Calculated properties

formula & space group & system & theory & remark & result \\
\hline
monoclinic HfO2 & P21/c & Na on Hf's site, net spin 2 μB at charge +1 and 1 μB at charge 0 & DFT-r2SCAN & the same atoms are lower as another defect; one charge would lose its carrier to a band; the host also self-traps holes; from an extrapolated curve; such barriers missed their lab check, and real ones can be far lower & ΔEb for hole capture, q = 0 (classical, from potential energy curves along the configuration coordinate) 0.25 eV; nonradiative hole capture barrier in the Marcus approximation, charge state 0 before capture 0.26 eV \\
InGaZnO4 (indium gallium zinc oxide) & P2/m & point defect V_O, with an ordered cation distribution, O site with local environment 1 Ga + 3 In, mean neighbour distance 2.15 Å, net spin moment 0 μB when the charge is +2 and 1 μB when it is +1, in a metastable geometry when it is +1 & DFT-r2SCAN & one charge is never the lowest (negative U); one charge would lose its carrier to a band; such barriers missed their lab check, and real ones can be far lower & ΔEb for hole capture, q = +1 (classical, from potential energy curves along the configuration coordinate) 0.26 eV \\
4H-carborundum & - & point defect Pd_Si, Si_h site, net magnetic moment 1 μB when the charge is +1 and 2 μB when it is 0 & DD-r2SCAN & from an extrapolated curve; such barriers missed their lab check, and real ones can be far lower & ΔEb for hole capture, q = 0 (classical, from potential energy curves along the configuration coordinate) 0.61 eV \\
alpha-Al2O3 & R-3c & Br on O's site, net spin 0 μB at charge +1 and 1 μB at charge 0 & DFT-HSE06 & one charge is never the lowest (negative U); one vibration describes it poorly; from an extrapolated curve; such barriers missed their lab check, and real ones can be far lower & classical barrier to electron trapping by the defect in charge state +1, from configuration-coordinate curves 0.82 eV; nonradiative electron capture barrier in the Marcus approximation, charge state +1 before capture 0.65 eV; nonradiative hole capture barrier in the Marcus approximation, charge state 0 before capture 2.39 eV \\
cubic indium sesquioxide & - & point defect Bi_In, 6-coordinate In site, mean In–O bond length 2.19 Å, spin-only moments 0 μB (charge +2) and 1 μB (charge +1), charge +2 in a higher-lying local minimum & DD-r2SCAN & from an extrapolated curve; such barriers missed their lab check, and real ones can be far lower & classical barrier to electron trapping by the defect in charge state +2, from configuration-coordinate curves 0.04 eV; nonradiative electron capture barrier in the Marcus approximation, charge state +2 before capture 0.03 eV \\
wurtzite gallium mononitride & - & point defect H_i, spin magnetic moments of 1 and 0 μB in charge states 0 and -1, respectively & DD-r2SCAN & one charge is never the lowest (negative U); such barriers missed their lab check, and real ones can be far lower & classical barrier to electron trapping by the defect in charge state 0, from configuration-coordinate curves 0.02 eV; nonradiative electron capture barrier in the Marcus approximation, charge state 0 before capture 0.04 eV; ΔEb for hole capture, q = -1 (classical, from potential energy curves along the configuration coordinate) 0.92 eV; nonradiative hole capture barrier in the Marcus approximation, charge state -1 before capture 0.36 eV \\
β-trisilicon tetranitride & - & point defect As_Si, spin magnetic moments of 1 and 0 μB in charge states -4 and -5, respectively & DFT-HSE06 & it has rearranged away from the named sites; one charge is never the lowest (negative U); an unsure charge correction; the carrier changes its orbital on the way; such barriers missed their lab check, and real ones can be far lower & classical barrier to electron trapping by the defect in charge state -4, from configuration-coordinate curves 0.16 eV; nonradiative electron capture barrier in the Marcus approximation, charge state -4 before capture 0.11 eV \\
alpha-quartz SiO2 & P3221 & Cd on Si's site, net spin 1 μB at charge -1 and 0 μB at charge -2 & HISS & the carrier changes its orbital on the way; such barriers missed their lab check, and real ones can be far lower & classical barrier to electron trapping by the defect in charge state -1, from configuration-coordinate curves 2.09 eV; nonradiative electron capture barrier in the Marcus approximation, charge state -1 before capture 2.07 eV; nonradiative hole capture barrier in the Marcus approximation, charge state -2 before capture 0.86 eV \\